Simulation summary

hydroxylated wz-ZnO ((10-10)) with surface densities of 3.0 terminal OH, 3.0 bridging OH and 3.0 H2O per nm², reaction O-H* + AlCl3 → O-AlCl2* + HCl (first ligand exchange), lateral cell area of 1.34 nm² by rev-vdW-DF2//r2SCAN+rVV10 (remark: r2SCAN+rVV10 missed its lab check on barriers; other bonds change too) => Ea (relative to an intermediate) 0.70 eV, apparent barrier referenced to separated reactants -1.74 eV, activation energy of the reverse reaction starting from an intermediate 0.76 eV, overall kinetic barrier for reaction and desorption (largest cumulative climb between any state and a later one) 0.94 eV
α-cristobalite SiO2(101) with 4.9 single silanols per nm², reaction O-SiHCl2* + NH3 → O-SiCl2(NH2)* + H2 (co-reactant's ligand exchange; following O-H* + SiHCl3 → O-SiHCl2* + HCl; the grafted Si is bonded to one O of the surface), 1.63 nm² cell by r2SCAN+rVV10 (remark: this method missed its lab check on barriers) => intrinsic activation energy (adsorbed state to transition state) 1.44 eV, E(TS) − E(separated reactants) 0.69 eV, ΔE‡_rev (adsorbed products → TS) 1.55 eV
H-covered GaN(0001)-2×2 with N adatoms, reaction AlCl3(g) + H* → AlCl2* + HCl(g) (exchange with a surface group; the molecule's Cl atom bonds to the surface group's H atom, and the rest of the molecule stays on the surface) at a surface N adatom, 1.05 nm² cell by rev-vdW-DF2//r2SCAN+rVV10 (remark: not checked against measurements; a lower path may exist; no saddle was found) => ΔE‡ (from the adsorbed state) 3.34 eV
otherwise clean GaP(110), reaction CH3* + H* → CH4(g) (recombinative desorption) at two bonded surface atoms (Ga-CH3 and P-H), lateral cell size 1.25 nm² by RPBE//r2SCAN+rVV10 (remark: r2SCAN+rVV10 missed its lab check on barriers; a higher saddle may lie on the way) => Ea 1.75 eV, ΔE‡_rev (adsorbed products → TS) 1.98 eV
hydroxylated monoclinic ZrO2(-111), with 2.3 terminal OH, 2.3 bridging OH and 2.3 H2O per nm², etch step HF(g) → F (on 1 Zr) + H (on 1 O) (HF splitting its H-F bond, starting over Zr and O), 1.33 nm² cell by RPBE//r2SCAN+rVV10 (remark: not checked against measurements) => barrier height ΔE‡ above the adsorbed pre-reaction complex 0.07 eV, ΔE‡ measured from the separated reactants -0.27 eV, reverse barrier 0.60 eV
α-PdCl2(110), ligand transfer Cl* + Hacac → acac* + HCl, which hands acac to a top Pd atom (originally bonded to 4 Cl), 1.55 nm² cell by r2SCAN+rVV10 (remark: this method missed its lab check on barriers; a lower path may exist; the saddle may be that of another motion) => barrier height measured from the adsorbed state 2.47 eV, energy of the TS referenced to the separated reactants 1.82 eV, activation energy of the reverse reaction, measured from an intermediate 0.04 eV
clean GaAs(110), etch step (*As)2(*AsCl)GaCl → the surface without it + GaCl(g) (GaCl leaving; once the site has reacted with 1 Cl2), 1.35 nm² slab model by HSE06-D3(BJ)//r2SCAN+rVV10 (remark: not checked against measurements; a spin crossing wasn't calculated; a structure isn't fully relaxed; it's only for a move to another site; its electronic state is in doubt; the saddle may be that of another motion) => Ea 2.70 eV, ΔE‡_rev (adsorbed products → TS) 1.02 eV
(001)-oriented silicon with an otherwise bare 2×1 surface and rebonded SB step edges, reaction SiCl3* → SiCl2* + Cl* (decomposition of an adsorbed fragment; the group's Cl moves to a surface Si atom that is two bonds from its site, and its Si atom bonds to a surface Si atom that is bonded to its site) at two neighbouring rebonded atoms at a step's foot (Si-SiCl3 and Si-Cl), lateral cell area of 4.73 nm² by r2SCAN+rVV10 (remark: this method missed its lab check on barriers; a bare dimer is flat rather than buckled in some state; its electronic state is in doubt; the steps were kept buckled, though a level form with spins is lower in some methods) => Ea 0.83 eV, reverse barrier 1.30 eV
hydroxylated hexagonal La2O3(0001), with 10.0 OH per nm², reaction O-AlEt2* + H2O → O-AlEt(OH)* + C2H6 (co-reactant's ligand exchange; following O-H* + AlEt3 → O-AlEt2* + C2H6; the grafted Al is bonded to one O and one OH of the surface), 1.20 nm² cell by HSE06-D3(BJ)//r2SCAN+rVV10 (remark: r2SCAN+rVV10 missed its lab check on barriers; a higher saddle may lie on the way; the barrier may be largely the molecule's release from another site; the saddle covers only a later part of the step) => ΔE‡ (from the adsorbed state) 1.17 eV, apparent barrier referenced to separated reactants 0.44 eV
Ge(110) with one H bonded to every outermost Ge atom, etch step (*Ge)(*GeH)2GeI + I(g) → (*GeH)2GeI2 + *Ge• (I• breaking the Ge-Ge back bond), A = 1.36 nm² per surface cell by r2SCAN+rVV10 (remark: this method missed its lab check on barriers; semilocal DFT tends to lower or remove radicals' barriers) => barrier height measured from the adsorbed state 0.45 eV, reverse barrier 0.46 eV
hydroxylated bixbyite In2O3(111) surface with a bridging OH density of 3.4 nm⁻², reaction OH* + MeOH → OMe* + H2O (surface group's replacement), lateral cell area of 1.78 nm² by rev-vdW-DF2//r2SCAN+rVV10 (remark: not checked against measurements; the barrier may be largely the molecule's release from another site) => ΔE‡ (from the adsorbed state) 0.50 eV, apparent barrier referenced to separated reactants -0.53 eV, barrier of the reverse reaction, largest rise from a local minimum to a saddle point 0.25 eV, overall kinetic barrier for reaction and desorption (largest cumulative climb between any state and a later one) 1.01 eV
β-Si3N4(0001) with 6.0 F and 6.0 NH per nm², etch step (*N)SiF3 + CH3F(g) → *N(CH3) + SiF4(g) (CH3F breaking the last Si-N back bond; once the site has reacted with 2 HF), 1.50 nm² cell by rev-vdW-DF2//r2SCAN+rVV10 (remark: r2SCAN+rVV10 missed its lab check on barriers) => barrier height ΔE‡ above the adsorbed pre-reaction complex 2.95 eV, ΔE‡ measured from the separated reactants 2.57 eV, ΔE‡_rev (adsorbed products → TS) 3.63 eV, overall barrier height (greatest energy of any state above any preceding one, desorption steps included) 2.95 eV
clean (110)-oriented AlAs surface, reaction Mg (adatom) + Al (top layer) → Mg (top layer) + Al (adatom) (an adatom's exchange into the top layer), lateral cell area of 1.36 nm² by RPBE//r2SCAN+rVV10 (remark: not checked against measurements) => Ea 1.34 eV
pristine (110) facet of rutile-phase GeO2, etch step SOCl2(g) → Cl (on 1 Ge) + SOCl (on 1 Ge and 1 O) (SOCl2 breaking its S-Cl bond), 1.07 nm² slab model by rev-vdW-DF2//r2SCAN+rVV10 (remark: not checked against measurements; sensitive to the slab's thickness) => barrier height ΔE‡ above the adsorbed pre-reaction complex 0.01 eV, ΔE‡ measured from the separated reactants -0.87 eV, reverse barrier 0.54 eV, ΔE‡_overall (maximum of Ej − Ei with state j after state i) 0.01 eV
amorphous La2Si2O7, reaction Si-O + HF → Si-F + H-O of one molecule with one Si-O bond, at the bond with the lowest transition state found by PBE0-D3(BJ) on r2SCAN+rVV10 geometries (remark: barely checked against measurements; a learned potential made the glass; probably about 0.2 eV too low, to judge by coupled cluster on molecules; the search is unsure in glasses with a metal; the molecule may have easier ways to react; the attacked bond doesn't fully break; includes the molecule's move from another atom, where it may react more easily) => barrier to reaction from the molecule's energetically most favourable state beside the bond 0.04 eV
GeS2 (amorphous), reaction S-S + CH3OH → S-OCH3 + H-S of one molecule with one S-S bond, for the bond with the lowest-energy transition state found by rev-vdW-DF2 on r2SCAN+rVV10 geometries (remark: barely checked against measurements; a learned potential made the glass; probably about 0.2 eV too low, to judge by coupled cluster on molecules; a higher saddle may lie on the way) => barrier to reaction from the molecule's energetically most favourable state beside the bond 2.24 eV
uncovered Pt(111) surface, reaction Pt(MeCp)Me3 → C9H15Pt* + H* (dissociative adsorption), lateral cell area of 1.07 nm² by r2SCAN+rVV10 (remark: this method missed its lab check on barriers; a more strongly bound state lies off this path; its electronic state is in doubt) => ΔE‡ (from the adsorbed state) 0.73 eV, overall barrier height, largest energy difference between any state and a later, higher one 0.73 eV
bare cubic TaN(100), distorted, reaction BH3 → BH2* + H* (dissociative adsorption), lateral cell area of 1.54 nm² by r2SCAN+rVV10 (remark: this method missed its lab check on barriers; its electronic state is in doubt; the ideal slab's distortion is peculiar to this cell) => ΔE‡ (from the adsorbed state) 0.80 eV, apparent barrier referenced to separated reactants -2.06 eV
otherwise clean InP(111)A-(2×2), reaction AsH3(g) + CH3* → AsH2* + CH4(g) (exchange with a surface group; the molecule's H atom bonds to the surface group's C atom, and the rest of the molecule stays on the surface) at a surface In atom, H on an adjacent P, 1.80 nm² surface cell by RPBE//r2SCAN+rVV10 (remark: not checked against measurements) => ΔE‡ (from the adsorbed state) 0.94 eV, apparent barrier referenced to separated reactants 0.94 eV, ΔE‡_rev (adsorbed products) 1.92 eV
clean (110)-oriented GaSb surface, reaction PH2C(CH3)3(g) → PHC(CH3)3* + H* (dissociative adsorption; PHC(CH3)3 goes to the Ga atom and H to the Sb atom) at two bonded surface atoms (bare Ga and bare Sb), lateral cell area of 1.58 nm² by rev-vdW-DF2//r2SCAN+rVV10 (remark: r2SCAN+rVV10 missed its lab check on barriers) => ΔE‡ (from the adsorbed state) 1.51 eV, apparent barrier referenced to separated reactants 0.53 eV, reverse barrier 0.66 eV
otherwise clean Si(001)-2×1, reaction F* + H* → HF(g) (recombinative desorption) at facing atoms of two dimer rows (Ge-F and Ge-H), 2.36 nm² cell by RPBE//r2SCAN+rVV10 (remark: r2SCAN+rVV10 missed its lab check on barriers; a state with two lone dangling bonds may have a lower, spin-polarized form) => Ea 1.49 eV, ΔE‡_rev (adsorbed products) 0.87 eV
amorphous GeSe, reaction Ge-Ge + H2 → Ge-H + H-Ge of one molecule with one Ge-Ge bond, at one 2.55 Å bond picked as typical, with the attacked Ge bonded to 2 Se and 2 Ge, and the leaving Ge to 3 Se and 1 Ge at angles of 105°, 115° and 132° to the bond by PBE0-D3(BJ) on r2SCAN+rVV10 geometries (remark: barely checked against measurements; a learned potential made the glass; other bonds change too; probably about 0.2 eV too low, to judge by coupled cluster on molecules; a higher saddle may lie on the way) => barrier to reaction from the molecule's energetically most favourable state beside the bond 1.34 eV
fluorinated anatase TiO2(001) slab, terminal F density 4.7 nm⁻², etch step HCl(g) → Cl (on 1 Ti) + H (on 1 O), with the surface's Ti-F formed (HCl splitting its H-Cl bond, starting over Ti and O), A = 1.28 nm² per surface cell by RPBE//r2SCAN+rVV10 (remark: not checked against measurements) => barrier height measured from the adsorbed state 0.23 eV, energy of the TS referenced to the separated reactants 0.63 eV, reverse barrier 0.39 eV, maximum energy climb along the reaction path, from any state to a later one 0.63 eV
pristine MgO(100) surface, ligand transfer O* + PF5 → O-PF4* + F*, which hands F to a top Mg atom (originally bonded to 5 O), A = 1.41 nm² per surface cell by RPBE//r2SCAN+rVV10 (remark: not checked against measurements; a higher saddle may lie on the way; a lower path may exist; the saddle covers only part of the step; the saddle may be that of another motion) => barrier height measured from the adsorbed state 1.92 eV, energy of the TS referenced to the separated reactants 0.43 eV
bare monoclinic HfO2(-111), reaction AlCl3 → AlCl2* + Cl* (dissociative adsorption), 1.31 nm² cell by HSE06-D3(BJ)//r2SCAN+rVV10 (remark: r2SCAN+rVV10 missed its lab check on barriers; a higher saddle may lie on the way; the saddle covers only a later part of the step) => intrinsic activation energy (adsorbed state to transition state) 0.39 eV, E(TS) − E(separated reactants) -3.39 eV